compound & space group & case & functional & remark & result & measured \\
\hline
anatase-type SnO2 & I41/amd & - & r2SCAN+D3(BJ)-ATM & - & ΔEf -1.82 eV per atom & SnO2 (rutile, P42/mnm): formation enthalpy -138.8 kcal/mol \\
GaBNP & P3m1, no. 156 & -4.5% (10-10) biaxial strain & rev-vdW-DF2 & - & cell volume per atom 11.0 Å³/atom & - \\
Ba4SbI2Cl3 & Cm, no. 8 & - & HSE06 & - & ΔEf -2.17 eV per atom & - \\
Cu3Ni3Sn2 & Fmmm, no. 69 & - & LDA & - & cell volume per atom 12.6 Å³/atom & - \\
SrYZn & P4/nmm, no. 129 & - & r²SCAN & - & ΔEf -0.14 eV per atom & - \\
NiAs-type aluminum phosphide & - & - & HSE06 & - & cell volume per atom 15.9 Å³/atom & - \\
BaFe2SbAs & I4mm, no. 107 & keeping the BaMn2SbAs lattice & LDA & - & net magnetic moment μ 0.12 μ_B/atom & - \\
Rb2AuLiSe2 & C2/m, no. 12 & - & PET-OMAD-S (machine-learned potential) & - & Voigt–Reuss–Hill shear modulus 6.37 GPa; E_Hill 16.66 GPa; ν_VRH 0.308; longitudinal sound speed in the polycrystalline material 2.303 km s⁻¹; transverse sound velocity vt of the polycrystalline aggregate 1.213 km s⁻¹; Debye temperature from elastic constants 124.6 K & - \\
Cs2SeF2Br3Cl & Fmm2 & - & PBEsol & - & conduction-band effective mass 0.65 m_0 & - \\
Cu6SnWSe4S4 & Imm2, no. 44 & +2.4% (010) biaxial strain & PET-OMat-S (machine-learned potential) & - & cell volume per atom 22.1 Å³/atom & - \\
HfFe5S6 & P-31m & - & PBEsol & not the ground state; doubtful: the cell and its end members may not have kept one structure & energy of mixing ΔE_mix (reference states: HfS and FeS, both in space group P63/mmc) 28.59 meV/atom & - \\
Sn2GePb5 & Cmm2, no. 35 & - & SCAN+rVV10 & - & cell volume per atom 36.2 Å³/atom & - \\
In4Al2As3Sb3 & P3m1, no. 156 & - & PBEsol & - & min. optical phonon freq. at Γ (imag. as negative) 25.02 cm^-1 & - \\
stannite Zn2CuInS4 & - & - & LDA & - & cell volume per atom 19.3 Å³/atom & - \\
D019 WCo3 & P63/mmc & - & LDA & - & calculated E_gap 0.00 eV & - \\
V2TiS5Te & P3m1, no. 156 & - & HSE06+D3(BJ) & - & cell volume per atom 18.0 Å³/atom & - \\
TiVWN3 & P-6, no. 174 & - & PBEsol & - & ΔEf -1.26 eV per atom & - \\
B1 zinc selenide & - & +3% (001) biaxial strain & PBEsol & - & min. optical phonon freq. at Γ (imag. as negative) -57.85 cm^-1 & - \\
Au4SnSiBi4 & Pm & - & HSE06 & - & ΔEf 0.08 eV per atom & - \\
Ti3Mo2 & R-3m, no. 166 & -1% (0001) biaxial strain & HISS & - & cell volume per atom 15.9 Å³/atom & - \\
CsKAuSb & Ama2, no. 40 & - & HSE06 & - & calculated E_gap 1.82 eV & - \\
CoNi3 & I4/mmm, no. 139 & - & PBEsol & - & cell volume per atom 10.4 Å³/atom & - \\
LiBeP & P4/nmm, no. 129 & under uniaxial strain of -0.75% in the [001] direction & PBEsol & - & conduction-band effective mass 0.32 m_0 & - \\
Ta2V2CN3 & P3m1 & - & PBEsol & - & bulk resistivity at room temperature 25.9 μΩ-cm & - \\